compound  theory  remark  computed Tauc bandgap E_g [eV]  refractive index (633 nm)
SiAlBON glass (26.8 at.% Si, 12.4 at.% Al, 2.1 at.% B, 25.9 at.% O and 32.9 at.% N)  r²SCAN with HSE06's shift  a learned potential made the glass  5.086  1.837
SiAlON glass (21.9 at.% Si, 18.6 at.% Al, 35.1 at.% O and 24.4 at.% N)  r²SCAN with HSE06's shift  a learned potential made the glass  5.201  1.774